formula; system; functional; remark; result
BH3 adsorbed on Ru(10-15) precovered with 11.8 B per nm²; 1.35 nm² cell; RPBE//rev-vdW-DF2; the same calculation in rev-vdW-DF2 missed its lab check on clean surfaces; "E_ad (negative = bound) -2.12 eV; coverage-induced change in adsorption energy from the clean surface (positive if weaker) 0.14 eV"
adsorbed HI on Mo(110) with preadsorbed (CH3)3CN at 2.9 per nm²; simulation cell of 1.75 nm² in the surface plane; RPBE//rev-vdW-DF2; the same calculation in rev-vdW-DF2 missed its lab check on clean surfaces; E_ad (negative = bound) 0.45 eV
CF4 on a Ge(100)-(2×1) slab whose dimer atoms each carry one H; non-dissociative adsorption, θ = 0.78 nm⁻²; RPBE-D3//r2SCAN+rVV10; not checked against measurements; energy of adsorption, negative when adsorption is favorable -0.10 eV
SiH2Cl2(ads) on NiSi2(111) (Si-term., 1.7 PF3/nm² preadsorbed); simulation cell of 1.15 nm² in the surface plane; r2SCAN+rVV10//rev-vdW-DF2; "the same calculation in rev-vdW-DF2 missed its lab check on clean surfaces; an adsorbed state may be short-lived"; "E_ad (negative = bound) -0.37 eV; coverage-induced change in adsorption energy from the clean surface (positive if weaker) 0.00 eV"
CHCCHCHCCH adsorbed on Rh(100); -; r2SCAN+rVV10//rev-vdW-DF2; the same calculation in rev-vdW-DF2 missed its lab check; "E_ad (negative = bound) -7.37 eV; reaction energy of formation from gaseous CH4 and gaseous H2 5.23 eV"
dicobalt hexacarbonyl tert-butylacetylene adsorbed on bare GaN(10-10); coverage 0.55 per nm², intact; ωB97M-V//r2SCAN+rVV10; "not checked against measurements; at best metastable, as a reacted form is lower in r2SCAN+rVV10"; energy of adsorption, negative when adsorption is favorable -3.93 eV
MoO2Cl2 adsorbed on bare Si(111), with adatoms and rest atoms (2×2); non-dissociative adsorption, θ = 0.65 nm⁻²; RPBE-D3//r2SCAN+rVV10; "the same calculation in r2SCAN+rVV10 missed its lab check; not fully relaxed; at best metastable, as a reacted form is lower in r2SCAN+rVV10"; energy of adsorption, negative when adsorption is favorable -2.06 eV
WF6 adsorbed on AlN(10-10) with one NH2 on each top Al and one H on each top N; non-dissociative adsorption, θ = 1.08 nm⁻²; HSE06-D3//r2SCAN+rVV10; "not checked against measurements; at best metastable, as a reacted form is lower in r2SCAN+rVV10; a bond of the surface opens"; energy of adsorption, negative when adsorption is favorable -1.38 eV
CH4 adsorbed on α-cristobalite SiO2(101) with 4.9 Si-H per nm²; coverage 0.61 per nm², intact; ωB97M-V//r2SCAN+rVV10; not checked against measurements; energy of adsorption, negative when adsorption is favorable -0.15 eV
SiH2Cl2* on Co/Si-terminated CoSi(100) with 1.9 EtCp/nm²; simulation cell of 1.56 nm² in the surface plane; RPBE//rev-vdW-DF2; "the same calculation in rev-vdW-DF2 missed its lab check on clean surfaces; it may split as it lands"; E_ad (negative = bound) -0.48 eV
Ir(acac)(CO)2 adsorbed on Ir(111) precovered with 5.0 C2H5 per nm²; 1.61 nm² cell, acac: acetylacetonate; RPBE//rev-vdW-DF2; the same calculation in rev-vdW-DF2 missed its lab check on clean surfaces; "E_ad (negative = bound) 1.73 eV; coverage-induced change in adsorption energy from the clean surface (positive if weaker) 2.70 eV"